Simulation summary

Calculations on neutral Nb on the Mo site (next to 6 As, 3 Mo and 2 Nb) in monoclinic NbMo3As6 (No. 8) (30-atom cell, from the pure elements) with r2SCAN yield a formation energy of -0.55 eV.
With WC, we obtain for neutral Si on the Ge site in tetragonal CaAg2GeSi (No. 107) (25-atom cell, from the pure elements) (remark: doubtful: it includes the strain energy of another functional's geometry) a formation energy of 0.05 eV.
Calculations on neutral Ni on the Cu site in hexagonal Ni7Cu2 (No. 189) (27-atom cell, Cu-rich) with PBEsol yield a formation energy of -0.17 eV.
With PBEsol, we obtain for a neutral O monovacancy in cubic Sr2TiGaO6 (No. 225) (30-atom cell, from the pure elements) a formation energy of -0.18 eV.
Calculations on a neutral Ba monovacancy (4-fold site) in tetragonal Ba4MgIn (No. 123) (24-atom cell, from the pure elements) with PET-OMAD-S (machine-learned potential) yield a formation energy of 1.15 eV.
Calculations on the neutral N interstitial in CsCl-type CaPd (32-atom cell, Ca-rich) with WC (remark: doubtful: it includes the strain energy of another functional's geometry) yield a formation energy of -0.83 eV.
With LDA, we obtain for a neutral native Ni interstitial in trigonal RhNi3Se8 (No. 164) (36-atom cell, from the pure elements) (remark: doubtful: it includes the strain energy of another functional's geometry) a formation energy of -0.02 eV.
With rev-vdW-DF2, we obtain for a neutral Se-on-Sb antisite in SbSeCl (P21/m) (24-atom cell, from the pure elements) (remark: doubtful: it includes the strain energy of another functional's geometry) a formation energy of 1.74 eV.
With r2SCAN+rVV10, we obtain for a neutral O interstitial in NbTi3O8 (C2/m) (36-atom cell, from the pure elements) a formation energy of -1.29 eV.
With PET-OMat-S (machine-learned potential), we obtain for neutral As on the Al site (next to 2 As and 2 Sb) in monoclinic ordered In0.25Al0.75As0.75Sb0.25 (No. 5) (48-atom cell, from the pure elements) a formation energy of 1.55 eV.
With r2SCAN+D3(BJ), we obtain for a neutral native H interstitial in cubic Fr2PdH6 (No. 225) (36-atom cell, from the pure elements) a formation energy of 2.09 eV.
With PBEsol, we obtain for a neutral Mo monovacancy in tetragonal Mo2Si (No. 140) (24-atom cell, Si-rich) a formation energy of 1.76 eV.
With PBEsol, we obtain for a neutral Zr monovacancy in cubic ZrNi4Ga (No. 216) (24-atom cell, from the pure elements) a formation energy of 3.22 eV.
Calculations on a neutral Si monovacancy in rhombohedral Ba3Cu3Si2 (No. 166) (32-atom cell, from the pure elements) with PBEsol yield a formation energy of 2.11 eV.
Calculations on a neutral Hf monovacancy (site 5 of 5) in tetragonal ordered Hf3In0.75Ga0.25 (No. 123) (32-atom cell, from the pure elements) with r2SCAN yield a formation energy of 2.18 eV.
Calculations on neutral Nb on the Ta site in cubic TaNb6In (No. 200) (32-atom cell, from the pure elements) with MACE-MPA-0 (machine-learned potential) yield a formation energy of 0.18 eV.
Calculations on a neutral Y monovacancy (site 1 of 2) in monoclinic ordered YSc1.5Al0.5N3 (No. 5) (48-atom cell, from the pure elements) with mBEEF (remark: doubtful: it includes the strain energy of another functional's geometry) yield a formation energy of 8.46 eV.
Calculations on a neutral Ti monovacancy (next to 10 Al and 2 Ti) in orthorhombic Ti3TaPt2Al6 (No. 44) (24-atom cell, from the pure elements) with r2SCAN yield a formation energy of 2.57 eV.
With r2SCAN, we obtain for neutral Ga on the Ni site in orthorhombic AgNi2GaF8 (No. 65) (24-atom cell, from the pure elements) a formation energy of -0.08 eV.
Calculations on a neutral Pd monovacancy in tetragonal HfPd2Cu (No. 123) (32-atom cell, from the pure elements) with MS-B86bl (remark: doubtful: it includes the strain energy of another functional's geometry) yield a formation energy of 2.55 eV.
Calculations on neutral Ni on the Si site in tetragonal Ni9ZnSi2 (No. 123) (48-atom cell, from the pure elements) with PBEsol yield a formation energy of 2.43 eV.
With MACE-MPA-0 (machine-learned potential), we obtain for a neutral native Se interstitial in monoclinic Cd5ZnSeTe5 (No. 8) (36-atom cell, from the pure elements) a formation energy of 0.57 eV.
With HSE06, we obtain for a neutral S vacancy (site 6 of 8) in Mg2Cd5ZnS8 (Cm) (32-atom cell, from the pure elements) a formation energy of 3.50 eV.
Calculations on a neutral native Sn interstitial in monoclinic calcium tin oxide (No. 14) (40-atom cell, from the pure elements) with HSE06 (remark: doubtful: it includes the strain energy of another functional's geometry) yield a formation energy of 6.29 eV.